| Formula | Symmetry | System | Functional | Result |
|---|---|---|---|---|
| monoclinic F2 O1 Te1 | P2$_{1}$ | (100) slab, terminated by half a layer of F, with Te beneath | r²SCAN | change in distance of the outermost F atoms from the slab midplane on relaxation -0.20 Å |
| rhombohedral As4 Ga4 Hg1 Se1 | R3m | Li incorporated on the Hg sublattice, in the growth that favours it most | r²SCAN+rVV10 with HSE06 band edges | charge-state 0 formation energy (E$_{F}$ at the VB maximum) 0.89 eV; charge-state -1 formation energy (E$_{F}$ at the VB maximum) 0.92 eV |
| orthorhombic intermetallic ScPd$_{2}$Sn$_{2}$ | Pmmn | (001) slab, terminated by half a layer of Sn, with Pd beneath | r²SCAN | vacuum work function 4.49 eV |
| tetragonal silver zinc aluminum selenide AgZn$_{2}$AlSe$_{4}$ | I-42m | (101) slab, terminated by half a layer of Ag, with Se beneath, from the bulk band edges | r²SCAN | E$_{vac}$ − E$_{CBM}$ 4.18 eV |